Formula	System	Theory	Remark	Binding energy referenced to interstitial hydrogen 7.1 Å inside the silicon (positive when bound, Fermi level at the silicon valence band edge) [eV]	Binding energy relative to interstitial H at a depth of 7.1 Å in the Si (positive if bound) with the Fermi level at Si midgap [eV]	E_bind w.r.t. interstitial H lying 7.1 Å into the Si (ε_F = E_CBM of Si, positive if exothermic) [eV]
trivalent silicon center (three Si-Si back bonds) plus added hydrogen near the (001) Si/SiO₂ boundary	at a depth of 0.8 Å in the Si from interface 2	r2SCAN	one site in one model; a lower structure may be missing; the same calculation in HSE06 missed its lab check	2.14	2.51	2.35